Simulation summary

orthorhombic CaCuSn intermetallic (space group Imm2), r²SCAN geometry, a < c < b setting by DFT (PBEsol) => areal ballistic conductance for transport normal to the (111) plane 0.347 ×10¹⁵ S/m²
orthorhombic rhenium cobalt boride ReCoB (space group Pnma) by DFT (r2SCAN) (remark: not checked against measurements; the lattice has imaginary phonons at 295 K in one or more functionals) => areal ballistic conductance for transport normal to the (111) plane 0.651 ×10¹⁵ S/m², ⟨G/A⟩ in the ballistic limit, averaged over all plane normals 0.554 ×10¹⁵ S/m²
orthorhombic platinum germanide Pt3Ge2 (space group Cmcm) by hybrid DFT (HSE06) (remark: not checked against measurements; the lattice has imaginary phonons at 295 K in one or more functionals) => areal ballistic conductance for transport normal to the (001) plane 0.515 ×10¹⁵ S/m², areal ballistic conductance for transport normal to the (100) plane 0.741 ×10¹⁵ S/m², areal ballistic conductance for transport normal to the (010) plane 0.498 ×10¹⁵ S/m², areal ballistic conductance for transport normal to the (110) plane 0.722 ×10¹⁵ S/m², areal ballistic conductance for transport normal to the (101) plane 0.694 ×10¹⁵ S/m², areal ballistic conductance for transport normal to the (011) plane 0.507 ×10¹⁵ S/m²
LuPdGe (space group Imm2), r2SCAN structure, axes a < c < b by hybrid DFT (HSE06) => areal ballistic conductance for transport normal to the (001) plane 0.220 ×10¹⁵ S/m², areal ballistic conductance for transport normal to the (100) plane 0.387 ×10¹⁵ S/m², areal ballistic conductance for transport normal to the (010) plane 0.198 ×10¹⁵ S/m², areal ballistic conductance for transport normal to the (110) plane 0.381 ×10¹⁵ S/m², areal ballistic conductance for transport normal to the (101) plane 0.353 ×10¹⁵ S/m², areal ballistic conductance for transport normal to the (011) plane 0.219 ×10¹⁵ S/m²
orthorhombic Ca2Pt2Cd intermetallic (space group Immm) by TASK (remark: not checked against measurements) => areal ballistic conductance for transport normal to the (001) plane 0.347 ×10¹⁵ S/m², areal ballistic conductance for transport normal to the (100) plane 0.569 ×10¹⁵ S/m², areal ballistic conductance for transport normal to the (010) plane 0.538 ×10¹⁵ S/m², areal ballistic conductance for transport normal to the (110) plane 0.577 ×10¹⁵ S/m², areal ballistic conductance for transport normal to the (101) plane 0.563 ×10¹⁵ S/m², areal ballistic conductance for transport normal to the (011) plane 0.494 ×10¹⁵ S/m²
orthorhombic LiRh3 intermetallic (space group Imm2) by DFT (r2SCAN) (remark: not checked against measurements) => areal ballistic conductance for transport normal to the (001) plane 1.04 ×10¹⁵ S/m², areal ballistic conductance for transport normal to the (100) plane 1.39 ×10¹⁵ S/m², areal ballistic conductance for transport normal to the (010) plane 0.793 ×10¹⁵ S/m², areal ballistic conductance for transport normal to the (110) plane 1.37 ×10¹⁵ S/m², areal ballistic conductance for transport normal to the (101) plane 1.32 ×10¹⁵ S/m², areal ballistic conductance for transport normal to the (011) plane 1.03 ×10¹⁵ S/m²